Computed values

compound, symmetry, measured, method, result
BiAl₂O₃F₃, P31m, -, r²SCAN+D4, volumetric mass density 5.50 g/cm3; energy relative to competing phases 4 meV per atom
Ni7Si, P4332, -, DFT (r2SCAN), volumetric mass density 8.71 g/cm3; energy relative to competing phases 43 meV per atom; energy of cohesion 4.83 eV per atom; DOS at the Fermi level 1.17 per eV per atom
ZnH(OH), P2₁3, -, DFT (r2SCAN), volumetric mass density 3.71 g/cm3; energy relative to competing phases 107 meV per atom; energy of cohesion 2.96 eV per atom
HgBe₃Te₄, Pmn2₁, -, r²SCAN+rVV10, volumetric mass density 6.14 g/cm3; energy relative to competing phases 24 meV per atom; energy of cohesion 3.16 eV per atom
Zn₃BeS₄, R3m, -, DFT (r2SCAN), volumetric mass density 3.78 g/cm3; energy relative to competing phases 37 meV per atom; energy of cohesion 3.51 eV per atom
ZrTa2C3, P-3m1, -, DFT (r2SCAN), volumetric mass density 11.59 g/cm3; energy relative to competing phases -1 meV per atom; energy of cohesion 8.24 eV per atom; DOS at the Fermi level 0.26 per eV per atom
ScB3C3, P-62m, -, DFT (r2SCAN), volumetric mass density 2.62 g/cm3; energy of cohesion 6.84 eV per atom
Ca2BiScO6, P21/c, -, DFT (r2SCAN), volumetric mass density 5.56 g/cm3; energy relative to competing phases -25 meV per atom; energy of cohesion 5.44 eV per atom
BiInO₃, Pnma, -, DFT (r2SCAN), volumetric mass density 8.49 g/cm3; energy relative to competing phases 51 meV per atom; energy of cohesion 4.13 eV per atom
TlSc₃(BO₃)₄, R32, -, r²SCAN+rVV10, volumetric mass density 4.46 g/cm3; energy relative to competing phases 28 meV per atom; energy of cohesion 6.62 eV per atom
CaY₄O₄TeF₄, P4/mmm, -, DFT (r2SCAN), volumetric mass density 5.10 g/cm3; energy relative to competing phases 17 meV per atom; energy of cohesion 6.42 eV per atom
Dy2O3, R-3m, Dy2O3 (Ia-3): density = 8.16 g/cm³, DFT (r2SCAN), volumetric mass density 9.20 g/cm3; energy relative to competing phases 78 meV per atom
Li₂MnTe₂, P-3m1, -, DFT (r2SCAN), volumetric mass density 4.58 g/cm3; energy relative to competing phases 82 meV per atom; energy of cohesion 3.06 eV per atom
IrSnAs, Pmn2₁, -, r²SCAN+rVV10, volumetric mass density 11.15 g/cm3; energy relative to competing phases 76 meV per atom; energy of cohesion 5.07 eV per atom
NiIr₃Si₂, P-4m2, -, DFT (r2SCAN), volumetric mass density 13.50 g/cm3; energy relative to competing phases 34 meV per atom; energy of cohesion 6.43 eV per atom; DOS at the Fermi level 0.54 per eV per atom
CuAsTe, Pbcn, -, DFT (r2SCAN), volumetric mass density 5.96 g/cm3; energy relative to competing phases 10 meV per atom; energy of cohesion 3.07 eV per atom; DOS at the Fermi level 0.04 per eV per atom